a-SiO$_2$ slab with 4.1 surface OH per nm², CF3COOH adsorbed, lateral cell area: 1.45 nm² by transition-state theory on r2SCAN+rVV10 (remark: not checked against measurements; one patch of a glass that a learned potential made; the slab has a lower form) -> E$_a$(molecular desorption, 250 °C) in the Arrhenius rate law 0.93 eV, log10 of the pre-exponential for desorption of the adsorbed molecule without reaction, in s⁻¹, at 250 °C 17.8, 150 °C rate constant for desorption as the intact molecule, as log10(k/s⁻¹) 6.7, 250 °C rate constant for desorption as the intact molecule, as log10(k/s⁻¹) 8.9, 350 °C rate constant for desorption as the intact molecule, as log10(k/s⁻¹) 10.3, 450 °C rate constant for desorption as the intact molecule, as log10(k/s⁻¹) 11.3
a-Si$_3$N$_4$ with 4.3 NH$_2$/nm² and 4.3 NH/nm², tetrakis(dimethylamido)molybdenum adsorbed on a full inhibitor layer of acetylacetone (enol) (bound by Hacac + NH2* → C5H7O2* + NH3; 3.4 per nm²), less one molecule per cell,, lateral cell area: 1.16 nm² by transition-state theory on rev-vdW-DF2//r2SCAN+rVV10 (remark: not checked against measurements; one patch of a glass that a learned potential made; the slab has a lower form; with estimated vibrations) -> E$_a$(molecular desorption, 250 °C) in the Arrhenius rate law 0.96 eV, 150 °C rate constant for desorption as the intact molecule, as log10(k/s⁻¹) 8.3, 250 °C rate constant for desorption as the intact molecule, as log10(k/s⁻¹) 10.5, 350 °C rate constant for desorption as the intact molecule, as log10(k/s⁻¹) 12.0